{"compound": "HCOOH* + F* → HCOO* + HF* step on the (111) surface of Rh", "method": "RPBE//rev-vdW-DF2", "remark": "a lower minimum lies just before the saddle; the top lies below the separated reactants or products", "activation energy relative to the separately adsorbed reactants [eV]": -0.22}
{"compound": "4H-silicon carbide", "system": "Mn substitutional on Si, 4H polytype, quasi-cubic (k) Si site, charge +1, 2 unpaired electrons, no free-carrier scattering, 1e20 defects/cm³", "method": "PBEsol (partly with r2SCAN force constants) + T-matrix and Boltzmann transport", "remark": "the same calculation in r2SCAN missed its lab check on dopants that give free carriers; leaves out scattering by the defect's spin or reorientation; from a small supercell, whose images affect the defect strongly", "average inverse relaxation time for phonon-defect scattering at 2 THz (mass term only) [ns⁻¹]": 0.082, "average inverse relaxation time for phonon-defect scattering at 3 THz (mass term only) [ns⁻¹]": 0.48, "average inverse relaxation time for phonon-defect scattering at 4 THz (mass term only) [ns⁻¹]": 1.9, "average inverse relaxation time for phonon-defect scattering at 6 THz (mass term only) [ns⁻¹]": 25, "average inverse relaxation time for phonon-defect scattering at 8 THz (mass term only) [ns⁻¹]": 83, "average inverse relaxation time for phonon-defect scattering at 12 THz (mass term only) [ns⁻¹]": 39}
{"compound": "IGZO", "space_group": "P2/m", "system": "N substitutional on O next to Zn on the Ga site, Ga and Zn ordered in rows, charge +3, spin 1/2, on the O site with 1 Ga and 3 In at a mean 2.15 Å, about C1 symmetry, nucleus: In with 6 O at 2.12 to 2.32 Å, 3.07 Å from the atom with the most spin", "method": "DD-PBE0 on HSE06 geometries", "remark": "the isotropic part lacks core polarization", "¹¹⁵In isotropic hyperfine constant [MHz]": 45.0, "¹¹⁵In anisotropic HF coupling A_aniso (A∥ = A_iso + 2A_aniso) [MHz]": 2.30}
{"compound": "BN", "space_group": "F-43m", "system": "F migration by the interstitial mechanism, path: the lowest for long-range travel, charge +1", "method": "r2SCAN", "remark": "depends on the cell's size; not checked against measurements", "energy barrier to migration with the cell volume changed hydrostatically by -1.5% [eV]": 1.514, "energy barrier to migration with the cell volume changed hydrostatically by +1.5% [eV]": 1.338, "migration energy at -2% biaxial strain in the (001) plane for the most favorable orientation [eV]": 1.440, "migration energy at +2% biaxial strain in the (001) plane for the most favorable orientation [eV]": 1.146, "migration energy at -1% strain under uniaxial stress along [110], most favorable orientation [eV]": 1.413, "migration energy at +1% strain under uniaxial stress along [110], most favorable orientation [eV]": 1.396}